{"formula": "gaseous AsF3", "case": "name: arsenic trifluoride", "xc": "binary-encounter-Bethe (BEB) theory on Hartree-Fock orbitals with an ωB97M-V threshold", "remark": "not checked against measurements", "total EI cross section (200 eV) [Å²]": 5.00, "total EI cross section (500 eV) [Å²]": 3.30, "total EI cross section (1000 eV) [Å²]": 2.10}
{"formula": "gaseous POF", "case": "name: fluorooxophosphorus", "xc": "binary-encounter-Bethe (BEB) theory on Hartree-Fock orbitals with an ωB97M-V threshold", "remark": "not checked against measurements", "total EI cross section (200 eV) [Å²]": 4.17, "total EI cross section (500 eV) [Å²]": 2.63, "total EI cross section (1000 eV) [Å²]": 1.64}
{"formula": "gaseous WF5(OH)", "case": "name: pentafluoro(hydroxo)tungsten", "xc": "binary-encounter-Bethe (BEB) theory on Hartree-Fock orbitals with an ωB97M-V threshold", "remark": "not checked against measurements; Hartree-Fock's electronic state may differ from DFT's", "total EI cross section (200 eV) [Å²]": 8.74, "total EI cross section (500 eV) [Å²]": 5.93, "total EI cross section (1000 eV) [Å²]": 3.81}
{"formula": "gaseous SO2Cl2", "case": "name: sulfuryl chloride", "xc": "binary-encounter-Bethe (BEB) theory on Hartree-Fock orbitals with an ωB97M-V threshold", "remark": "not checked against measurements", "total EI cross section (200 eV) [Å²]": 8.43, "total EI cross section (500 eV) [Å²]": 5.11, "total EI cross section (1000 eV) [Å²]": 3.13}
{"formula": "gaseous ZnHF", "case": "name: fluorohydridozinc", "xc": "binary-encounter-Bethe (BEB) theory on Hartree-Fock orbitals with an ωB97M-V threshold", "remark": "not checked against measurements", "total EI cross section (200 eV) [Å²]": 3.74, "total EI cross section (500 eV) [Å²]": 2.62, "total EI cross section (1000 eV) [Å²]": 1.74}
{"formula": "gaseous HOF", "case": "name: hypofluorous acid", "xc": "binary-encounter-Bethe (BEB) theory on Hartree-Fock orbitals with an ωB97M-V threshold", "remark": "not checked against measurements", "total EI cross section (200 eV) [Å²]": 2.75, "total EI cross section (500 eV) [Å²]": 1.82, "total EI cross section (1000 eV) [Å²]": 1.16}
{"formula": "gaseous AsO2(OH)", "case": "name: hydroxodioxoarsenic", "xc": "binary-encounter-Bethe (BEB) theory on Hartree-Fock orbitals with an ωB97M-V threshold", "remark": "not checked against measurements", "total EI cross section (200 eV) [Å²]": 5.91, "total EI cross section (500 eV) [Å²]": 3.70, "total EI cross section (1000 eV) [Å²]": 2.30}
{"formula": "gaseous ZrF4(CO)", "case": "name: carbonyltetrafluorozirconium", "xc": "binary-encounter-Bethe (BEB) theory on Hartree-Fock orbitals with an ωB97M-V threshold", "remark": "not checked against measurements; its ionization threshold is unsure; Hartree-Fock's electronic state may differ from DFT's", "total EI cross section (200 eV) [Å²]": 8.56, "total EI cross section (500 eV) [Å²]": 5.72, "total EI cross section (1000 eV) [Å²]": 3.66}